Calculated properties

| compound | space group | system | method | density of states within about 0.2 eV of the Fermi level [states/eV per atom] |
|---|---|---|---|---|
| WMoSi4 | - | (100) film, about 8 Å thick ({001} on the underlying tetragonal axes), with As for the outermost Si | DFT-PBE | 0.743 |
| silver (Ag) | - | thin (0001)-oriented layer, thickness ≈ 7 Å, Pd substituted for the outermost Ag | WC | 0.930 |
| α-Zr | P63/mmc | (0001) surface, 15.4 Å film | DFT-PBEsol | 1.295 |
| palladium diselenide (PdSe2) | Pa-3, no. 205 | (100) slab, t_film = 9.3 Å | DFT (LDA) | 0.411 |